Within r2SCAN with HSE06 band edges, a NiB/InGaP2(001) Schottky contact (remark: this method failed its lab check) is found to have an electron barrier of 0.77 eV and a hole barrier of 0.96 eV. Within r2SCAN with HSE06 band edges, a Ti3Au/InGaAs2(001) Schottky contact (remark: this method failed its lab check) is found to have an electron barrier of -0.10 eV and a hole barrier of 0.62 eV. Within r2SCAN with HSE06 band edges, a Zn/AlN(10-10) Schottky contact (remark: this method failed its lab check) is found to have an electron barrier of 2.62 eV and a hole barrier of 2.98 eV. Within r2SCAN+rVV10 with HSE06 band edges, Tc(10-11)/cubic LaAlO3(110) (remark: this method failed a lab check: a barrier's change between two metals on one substrate) is found to have an electron barrier of 0.97 eV and a hole barrier of 3.90 eV. Within r2SCAN+rVV10 with HSE06 band edges, Cr2AlC(0001)/Si2N2O(100) (remark: this method failed a lab check: a barrier's change between two metals on one substrate) is found to have an electron barrier of 4.10 eV and a hole barrier of 2.55 eV. Within r2SCAN with HSE06 band edges, a Co2Si/Si(100) Schottky contact is found to have an electron barrier of 0.54 eV and a hole barrier of 0.58 eV. Within r2SCAN with HSE06 band edges, a NbPt2/ZnTe(001) Schottky contact (remark: this method failed its lab check) is found to have an electron barrier of 1.34 eV and a hole barrier of 0.62 eV. an IrSn2/AlGaAs2(001) Schottky contact was studied in r2SCAN with HSE06 band edges (remark: this method failed its lab check), where its electron barrier equals 1.00 eV and its hole barrier equals 0.74 eV. Within r2SCAN+rVV10 with HSE06 band edges, the LiF(001)/Al3Sc(111) interface is found to have an electron barrier of 5.22 eV. Within r2SCAN with HSE06 band edges, a NiSb2/diamond(111) Schottky contact (remark: this method failed its lab check) is found to have an electron barrier of 4.04 eV and a hole barrier of 1.26 eV. Within r2SCAN with hybrid band edges, amorphous Ta0.7Y0.3O2.2 on Ge (remark: a learned potential made the glass; this method failed its lab check) is found to have an electron barrier of 1.886 eV and a hole barrier of 3.35 eV. SrGe on β-Ga2O3(001) was studied in r2SCAN with HSE06 band edges (remark: this method failed its lab check), where its electron barrier equals 0.10 eV and its hole barrier equals 4.09 eV. Within r2SCAN+rVV10 with HSE06 band edges, Ir(001) on ZnO(11−20) (wurtzite structure) is found to have an electron barrier of 0.54 eV. In experiments on Ir on ZnO, the Schottky barrier for electrons is 0.64 eV ((000-1) face, O-polar, ideality factor 1.36, I-V). Within r2SCAN+rVV10 with HSE06 band edges, Nb(110)/CaB2O4(101) (remark: this method failed a lab check: a barrier's change between two metals on one substrate) is found to have an electron barrier of 1.90 eV and a hole barrier of 5.32 eV. a LaPd5/InAlAs2(001) Schottky contact was studied in r2SCAN with HSE06 band edges (remark: this method failed its lab check), where its electron barrier equals 0.61 eV and its hole barrier equals 0.75 eV. Within r2SCAN with HSE06 band edges, a NiSi/CdS(000-1) Schottky contact (remark: this method failed a lab check: a barrier's change between two contacts on one III–V crystal; this method failed a lab check: a barrier's change between two nitrides or other such compounds on Si or Ge) is found to have an electron barrier of 0.59 eV and a hole barrier of 1.58 eV. Within r2SCAN+rVV10 with HSE06 band edges, Ta(111)/GaGeTe(0001) (remark: this method failed a lab check: a barrier's change between two metals on one substrate) is found to have an electron barrier of 0.81 eV and a hole barrier of 0.00 eV. P63/mmc Ti3SiC2(0001) on Fm-3m Ar(100) was studied in r2SCAN+rVV10 with HSE06 band edges (remark: this method failed a lab check: a barrier's change between two metals on one substrate), where its electron barrier equals 4.38 eV and its hole barrier equals 6.03 eV. Within r2SCAN with HSE06 band edges, a NbIr/AlGaN2(0001) Schottky contact (remark: this method failed its lab check) is found to have an electron barrier of 1.70 eV and a hole barrier of 2.48 eV. Fddd TiGe2(111) on Fddd Sc2Te3(001) was studied in r2SCAN+rVV10 with HSE06 band edges (remark: this method failed a lab check: a barrier's change between two metals on one substrate), where its electron barrier equals 0.19 eV and its hole barrier equals 0.14 eV. Fm-3m Co2FeAl(100) on Cmc21 SrBi2Ta2O9(100) was studied in r2SCAN+rVV10 with HSE06 band edges (remark: this method failed a lab check: a barrier's change between two metals on one substrate), where its electron barrier equals 1.22 eV and its hole barrier equals 2.51 eV. Within r2SCAN+rVV10 with HSE06 band edges, the KCl(110)/Cr(110) interface is found to have an electron barrier of 1.66 eV. Within r2SCAN with HSE06 band edges, a PtGe2/CdTe(110) Schottky contact (remark: this method failed a lab check: a barrier's change between two contacts on one III–V crystal; this method failed a lab check: a barrier's change between two nitrides or other such compounds on Si or Ge) is found to have an electron barrier of 0.30 eV and a hole barrier of 0.95 eV. a Ni3Sn4/InGaAs2(001) Schottky contact was studied in r2SCAN with HSE06 band edges (remark: this method failed its lab check), where its electron barrier equals 0.01 eV and its hole barrier equals 0.51 eV.